DFT results

Formula, Case, Theory, Remark, Result
gaseous MoOI2, 10 Pa in 100 Pa of N2, unimolecular rate theory on ωB97M(2)//PBE0-D3(BJ), the same calculation in ωB97M-V missed its lab check on main-group rates, "log₁₀ k_uni,tot (s⁻¹), upper bound for one-step decomposition at T = 100 °C -29.4; log₁₀ k_uni,tot (s⁻¹), upper bound for one-step decomposition at T = 200 °C -20.6; log₁₀ k_uni,tot (s⁻¹), upper bound for one-step decomposition at T = 300 °C -15.0; log₁₀ k_uni,tot (s⁻¹), upper bound for one-step decomposition at T = 400 °C -11.1"
gaseous Co(tmeda)Cl2, "10 Pa in 100 Pa of N2, tmeda: tetramethylethylenediamine", unimolecular rate theory on r2SCAN-D4//PBE0-D3(BJ), the same calculation in ωB97M-V missed its lab check on main-group rates, "log₁₀ k_uni,tot (s⁻¹), upper bound for one-step decomposition at T = 100 °C -10.5; log₁₀ k_uni,tot (s⁻¹), upper bound for one-step decomposition at T = 200 °C -4.4; log₁₀ k_uni,tot (s⁻¹), upper bound for one-step decomposition at T = 300 °C -0.4; log₁₀ k_uni,tot (s⁻¹), upper bound for one-step decomposition at T = 400 °C 2.4; T(k_tot,upper = 0.01 s⁻¹) for one-step unimolecular decomposition 255 °C"
gaseous Nb(CH3)3Cl2, 10 Pa in 100 Pa of N2, unimolecular rate theory on ωB97M(2)//PBE0-D3(BJ), the same calculation in ωB97M-V missed its lab check on main-group rates; faster routes may be missing, "log₁₀ k_uni,tot (s⁻¹), upper bound for one-step decomposition at T = 100 °C -6.8; log₁₀ k_uni,tot (s⁻¹), upper bound for one-step decomposition at T = 200 °C -2.3; log₁₀ k_uni,tot (s⁻¹), upper bound for one-step decomposition at T = 300 °C 1.2; log₁₀ k_uni,tot (s⁻¹), upper bound for one-step decomposition at T = 400 °C 3.6; T(k_tot,upper = 0.01 s⁻¹) for one-step unimolecular decomposition 205 °C"
gaseous Ru(CH2CHCH2)2(cod), "10 Pa in 100 Pa of N2, cod: 1,5-cyclooctadiene", unimolecular rate theory on ωB97M(2)//PBE0-D3(BJ), the same calculation in ωB97M-V missed its lab check on main-group rates; faster routes may be missing, "log₁₀ k_uni,tot (s⁻¹), upper bound for one-step decomposition at T = 100 °C -15.6; log₁₀ k_uni,tot (s⁻¹), upper bound for one-step decomposition at T = 200 °C -7.9; log₁₀ k_uni,tot (s⁻¹), upper bound for one-step decomposition at T = 300 °C -2.9; log₁₀ k_uni,tot (s⁻¹), upper bound for one-step decomposition at T = 400 °C 0.6; T(k_tot,upper = 0.01 s⁻¹) for one-step unimolecular decomposition 325 °C"
gaseous cyclo[C(CH2CH3)CH2CH2CH2CH2CH], 10 Pa in 100 Pa of N2, unimolecular rate theory on ωB97M-V//PBE0-D3(BJ), this method missed its lab check on main-group rates; faster routes may be missing, "log₁₀ k_uni,tot (s⁻¹), upper bound for one-step decomposition at T = 100 °C -24.1; log₁₀ k_uni,tot (s⁻¹), upper bound for one-step decomposition at T = 200 °C -15.8; log₁₀ k_uni,tot (s⁻¹), upper bound for one-step decomposition at T = 300 °C -9.9; log₁₀ k_uni,tot (s⁻¹), upper bound for one-step decomposition at T = 400 °C -5.6; T(k_tot,upper = 0.01 s⁻¹) for one-step unimolecular decomposition 515 °C"
gaseous MoO2Cl, 10 Pa in 100 Pa of N2, unimolecular rate theory on PBE0-D3(BJ), the same calculation in ωB97M-V missed its lab check on main-group rates, "log₁₀ k_uni,tot (s⁻¹), upper bound for one-step decomposition at T = 100 °C -47.7; log₁₀ k_uni,tot (s⁻¹), upper bound for one-step decomposition at T = 200 °C -35.0; log₁₀ k_uni,tot (s⁻¹), upper bound for one-step decomposition at T = 300 °C -26.7; log₁₀ k_uni,tot (s⁻¹), upper bound for one-step decomposition at T = 400 °C -21.0"
gaseous Co(CO)3(NO), 10 Pa in 100 Pa of N2, unimolecular rate theory on PBE0-D3(BJ), the same calculation in ωB97M-V missed its lab check on main-group rates, "log₁₀ k_uni,tot (s⁻¹), upper bound for one-step decomposition at T = 100 °C -2.0; log₁₀ k_uni,tot (s⁻¹), upper bound for one-step decomposition at T = 200 °C 1.3; log₁₀ k_uni,tot (s⁻¹), upper bound for one-step decomposition at T = 300 °C 3.2; log₁₀ k_uni,tot (s⁻¹), upper bound for one-step decomposition at T = 400 °C 4.4; T(k_tot,upper = 0.01 s⁻¹) for one-step unimolecular decomposition 100 °C"
gaseous tmeda, "10 Pa in 100 Pa of N2, tmeda: tetramethylethylenediamine", unimolecular rate theory on CCSD(T)//PBE0-D3(BJ), the same calculation in ωB97M-V missed its lab check on main-group rates, "log₁₀ k_uni,tot (s⁻¹), upper bound for one-step decomposition at T = 100 °C -21.4; log₁₀ k_uni,tot (s⁻¹), upper bound for one-step decomposition at T = 200 °C -12.4; log₁₀ k_uni,tot (s⁻¹), upper bound for one-step decomposition at T = 300 °C -6.5; log₁₀ k_uni,tot (s⁻¹), upper bound for one-step decomposition at T = 400 °C -2.4; T(k_tot,upper = 0.01 s⁻¹) for one-step unimolecular decomposition 410 °C"
gaseous cyclo[CH2CHCHCH2CHCHCHCH], 10 Pa in 100 Pa of N2, unimolecular rate theory on ωB97M-V//PBE0-D3(BJ), this method missed its lab check on main-group rates; faster routes may be missing, "log₁₀ k_uni,tot (s⁻¹), upper bound for one-step decomposition at T = 100 °C -27.2; log₁₀ k_uni,tot (s⁻¹), upper bound for one-step decomposition at T = 200 °C -17.9; log₁₀ k_uni,tot (s⁻¹), upper bound for one-step decomposition at T = 300 °C -11.8; log₁₀ k_uni,tot (s⁻¹), upper bound for one-step decomposition at T = 400 °C -7.5; T(k_tot,upper = 0.01 s⁻¹) for one-step unimolecular decomposition 595 °C"
gaseous SiI3OC(CH3)(CHC(CH3)(O)), 10 Pa in 100 Pa of N2, unimolecular rate theory on ωB97M-V//PBE0-D3(BJ), this method missed its lab check on main-group rates; faster routes may be missing, "log₁₀ k_uni,tot (s⁻¹), upper bound for one-step decomposition at T = 100 °C -1.6; log₁₀ k_uni,tot (s⁻¹), upper bound for one-step decomposition at T = 200 °C 2.3; log₁₀ k_uni,tot (s⁻¹), upper bound for one-step decomposition at T = 300 °C 4.8; log₁₀ k_uni,tot (s⁻¹), upper bound for one-step decomposition at T = 400 °C 6.1; T(k_tot,upper = 0.01 s⁻¹) for one-step unimolecular decomposition 90 °C"
gaseous Rh(CH2CHCHCH2)Cp, 10 Pa in 100 Pa of N2, unimolecular rate theory on PBE0-D3(BJ), "the same calculation in ωB97M-V missed its lab check on main-group rates; the fastest channel needs a change of spin, so may be far slower", "log₁₀ k_uni,tot (s⁻¹), upper bound for one-step decomposition at T = 100 °C -25.1; log₁₀ k_uni,tot (s⁻¹), upper bound for one-step decomposition at T = 200 °C -15.5; log₁₀ k_uni,tot (s⁻¹), upper bound for one-step decomposition at T = 300 °C -9.2; log₁₀ k_uni,tot (s⁻¹), upper bound for one-step decomposition at T = 400 °C -4.9; T(k_tot,upper = 0.01 s⁻¹) for one-step unimolecular decomposition 490 °C"
gaseous NiO, 10 Pa in 100 Pa of N2, unimolecular rate theory on PBE0-D3(BJ), the same calculation in ωB97M-V missed its lab check on main-group rates; a ground state's spin is unsure, "log₁₀ k_uni,tot (s⁻¹), upper bound for one-step decomposition at T = 100 °C -40.9; log₁₀ k_uni,tot (s⁻¹), upper bound for one-step decomposition at T = 200 °C -30.8; log₁₀ k_uni,tot (s⁻¹), upper bound for one-step decomposition at T = 300 °C -24.3; log₁₀ k_uni,tot (s⁻¹), upper bound for one-step decomposition at T = 400 °C -19.7"
gaseous AlCpCl2, 10 Pa in 100 Pa of N2, unimolecular rate theory on ωB97M-V//PBE0-D3(BJ), this method missed its lab check on main-group rates, "log₁₀ k_uni,tot (s⁻¹), upper bound for one-step decomposition at T = 100 °C -29.3; log₁₀ k_uni,tot (s⁻¹), upper bound for one-step decomposition at T = 200 °C -19.0; log₁₀ k_uni,tot (s⁻¹), upper bound for one-step decomposition at T = 300 °C -12.4; log₁₀ k_uni,tot (s⁻¹), upper bound for one-step decomposition at T = 400 °C -7.7; T(k_tot,upper = 0.01 s⁻¹) for one-step unimolecular decomposition 585 °C"
gaseous CH3C(CH2)NCCH2, 10 Pa in 100 Pa of N2, unimolecular rate theory on ωB97M-V//PBE0-D3(BJ), this method missed its lab check on main-group rates; faster routes may be missing, "log₁₀ k_uni,tot (s⁻¹), upper bound for one-step decomposition at T = 100 °C -19.4; log₁₀ k_uni,tot (s⁻¹), upper bound for one-step decomposition at T = 200 °C -11.1; log₁₀ k_uni,tot (s⁻¹), upper bound for one-step decomposition at T = 300 °C -5.8; log₁₀ k_uni,tot (s⁻¹), upper bound for one-step decomposition at T = 400 °C -2.1; T(k_tot,upper = 0.01 s⁻¹) for one-step unimolecular decomposition 405 °C"
gaseous HfCpCl3, 10 Pa in 100 Pa of N2, unimolecular rate theory on r2SCAN-D4//PBE0-D3(BJ), the same calculation in ωB97M-V missed its lab check on main-group rates, "log₁₀ k_uni,tot (s⁻¹), upper bound for one-step decomposition at T = 100 °C -36.6; log₁₀ k_uni,tot (s⁻¹), upper bound for one-step decomposition at T = 200 °C -24.5; log₁₀ k_uni,tot (s⁻¹), upper bound for one-step decomposition at T = 300 °C -16.7; log₁₀ k_uni,tot (s⁻¹), upper bound for one-step decomposition at T = 400 °C -11.2; T(k_tot,upper = 0.01 s⁻¹) for one-step unimolecular decomposition 680 °C"
gaseous Mo(N(CH3)2)4, 10 Pa in 100 Pa of N2, unimolecular rate theory on PBE0-D3(BJ), the same calculation in ωB97M-V missed its lab check on main-group rates, "log₁₀ k_uni,tot (s⁻¹), upper bound for one-step decomposition at T = 100 °C -4.0; log₁₀ k_uni,tot (s⁻¹), upper bound for one-step decomposition at T = 200 °C 0.7; log₁₀ k_uni,tot (s⁻¹), upper bound for one-step decomposition at T = 300 °C 4.1; log₁₀ k_uni,tot (s⁻¹), upper bound for one-step decomposition at T = 400 °C 6.2; T(k_tot,upper = 0.01 s⁻¹) for one-step unimolecular decomposition 135 °C"
gaseous CH4, 10 Pa in 100 Pa of N2, unimolecular rate theory on CCSD(T)//PBE0-D3(BJ), the same calculation in ωB97M-V missed its lab check on main-group rates, "log₁₀ k_uni,tot (s⁻¹), upper bound for one-step decomposition at T = 100 °C -47.7; log₁₀ k_uni,tot (s⁻¹), upper bound for one-step decomposition at T = 200 °C -34.9; log₁₀ k_uni,tot (s⁻¹), upper bound for one-step decomposition at T = 300 °C -26.6; log₁₀ k_uni,tot (s⁻¹), upper bound for one-step decomposition at T = 400 °C -20.8"
gaseous CH3CH(CH3)NCCHNC(CH3)CH3, 10 Pa in 100 Pa of N2, unimolecular rate theory on ωB97M(2)//PBE0-D3(BJ), the same calculation in ωB97M-V missed its lab check on main-group rates; faster routes may be missing, "log₁₀ k_uni,tot (s⁻¹), upper bound for one-step decomposition at T = 100 °C -5.8; log₁₀ k_uni,tot (s⁻¹), upper bound for one-step decomposition at T = 200 °C -0.2; log₁₀ k_uni,tot (s⁻¹), upper bound for one-step decomposition at T = 300 °C 3.4; log₁₀ k_uni,tot (s⁻¹), upper bound for one-step decomposition at T = 400 °C 5.5; T(k_tot,upper = 0.01 s⁻¹) for one-step unimolecular decomposition 165 °C"
gaseous SiO, 10 Pa in 100 Pa of N2, unimolecular rate theory on r2SCAN-D4//PBE0-D3(BJ), the same calculation in ωB97M-V missed its lab check on main-group rates, "log₁₀ k_uni,tot (s⁻¹), upper bound for one-step decomposition at T = 100 °C -101.5; log₁₀ k_uni,tot (s⁻¹), upper bound for one-step decomposition at T = 200 °C -78.6; log₁₀ k_uni,tot (s⁻¹), upper bound for one-step decomposition at T = 300 °C -63.7; log₁₀ k_uni,tot (s⁻¹), upper bound for one-step decomposition at T = 400 °C -53.2"
gaseous CH3CH2I, 10 Pa in 100 Pa of N2, unimolecular rate theory on ωB97M-V//PBE0-D3(BJ), this method missed its lab check on main-group rates, "log₁₀ k_uni,tot (s⁻¹), upper bound for one-step decomposition at T = 100 °C -15.3; log₁₀ k_uni,tot (s⁻¹), upper bound for one-step decomposition at T = 200 °C -9.0; log₁₀ k_uni,tot (s⁻¹), upper bound for one-step decomposition at T = 300 °C -5.1; log₁₀ k_uni,tot (s⁻¹), upper bound for one-step decomposition at T = 400 °C -2.4; T(k_tot,upper = 0.01 s⁻¹) for one-step unimolecular decomposition 420 °C"
gaseous Al(MeCp)Cl2, 10 Pa in 100 Pa of N2, unimolecular rate theory on ωB97M(2)//PBE0-D3(BJ), the same calculation in ωB97M-V missed its lab check on main-group rates, "log₁₀ k_uni,tot (s⁻¹), upper bound for one-step decomposition at T = 100 °C -17.7; log₁₀ k_uni,tot (s⁻¹), upper bound for one-step decomposition at T = 200 °C -11.2; log₁₀ k_uni,tot (s⁻¹), upper bound for one-step decomposition at T = 300 °C -7.0; log₁₀ k_uni,tot (s⁻¹), upper bound for one-step decomposition at T = 400 °C -4.0; T(k_tot,upper = 0.01 s⁻¹) for one-step unimolecular decomposition 485 °C"
gaseous AlI3, 10 Pa in 100 Pa of N2, unimolecular rate theory on ωB97M-V//PBE0-D3(BJ), this method missed its lab check on main-group rates; faster routes may be missing, "log₁₀ k_uni,tot (s⁻¹), upper bound for one-step decomposition at T = 100 °C -30.8; log₁₀ k_uni,tot (s⁻¹), upper bound for one-step decomposition at T = 200 °C -21.0; log₁₀ k_uni,tot (s⁻¹), upper bound for one-step decomposition at T = 300 °C -15.3; log₁₀ k_uni,tot (s⁻¹), upper bound for one-step decomposition at T = 400 °C -11.3"
gaseous SiH3N(C(CH3)(NCH(CH3)2))(CH(CH3)2), 10 Pa in 100 Pa of N2, unimolecular rate theory on r2SCAN-D4//PBE0-D3(BJ), the same calculation in ωB97M-V missed its lab check on main-group rates; faster routes may be missing, "log₁₀ k_uni,tot (s⁻¹), upper bound for one-step decomposition at T = 100 °C -15.7; log₁₀ k_uni,tot (s⁻¹), upper bound for one-step decomposition at T = 200 °C -9.5; log₁₀ k_uni,tot (s⁻¹), upper bound for one-step decomposition at T = 300 °C -5.0; log₁₀ k_uni,tot (s⁻¹), upper bound for one-step decomposition at T = 400 °C -1.5; T(k_tot,upper = 0.01 s⁻¹) for one-step unimolecular decomposition 385 °C"
gaseous AlH2(iPr-amd), "10 Pa in 100 Pa of N2, iPr-amd: N,N'-diisopropylacetamidinate", unimolecular rate theory on PBE0-D3(BJ), the same calculation in ωB97M-V missed its lab check on main-group rates, "log₁₀ k_uni,tot (s⁻¹), upper bound for one-step decomposition at T = 100 °C -17.2; log₁₀ k_uni,tot (s⁻¹), upper bound for one-step decomposition at T = 200 °C -11.0; log₁₀ k_uni,tot (s⁻¹), upper bound for one-step decomposition at T = 300 °C -6.9; log₁₀ k_uni,tot (s⁻¹), upper bound for one-step decomposition at T = 400 °C -3.8; T(k_tot,upper = 0.01 s⁻¹) for one-step unimolecular decomposition 465 °C"